{"formula": "CoCr2Se4", "sg": "C2/m", "case": "(1 1 0) face, Se-terminated, with Cr beneath, from the bulk band edges", "xc": "r2SCAN", "ionization energy [eV]": 5.51}